DFT results

[r²SCAN+rVV10] K3Ag3Nb2S8 (C2/c): Bader partial charge averaged over K sites = 0.85 e, Bader partial charge averaged over Ag sites = 0.34 e, Bader partial charge averaged over Nb sites = 1.85 e, Bader partial charge averaged over S sites = -0.91 e